Computed values

Crystal  Functional  d(Al_ads–Ru_surf), shortest [Å]  d(H_ads–Ru_surf), shortest [Å]  r(Al–Cl) within the adsorbate [Å]  Maximum Al–H bond distance in the adsorbate [Å]
AlH2Cl_ads on ruthenium (0001)  rev-vdW-DF2  2.52  1.68  2.10  1.93